Calculated properties

Y3C2I [P-3m1], (11-20) surface, 3.7 Å film
functional: GGA-PBE
surface energy: 0.89 J m⁻²